Simulation summary

Calculations on monoclinic Tl₃Sm₂BiSe₆ (C2/m, no. 12) with r²SCAN+rVV10 yield an electron band mass of 0.25 m₀.
With r²SCAN+rVV10, we obtain for CH3OSCl (P21/c) an electron band mass of 0.76 m₀.
With r²SCAN+U, we obtain for monoclinic Ca₂NiNb₂O₈ (C2/c, no. 15) an electron band mass of 5.70 m₀.
Calculations on orthorhombic TlGaO₂ (Ima2, no. 46) with r2SCAN yield an electron band mass of 0.53 m₀.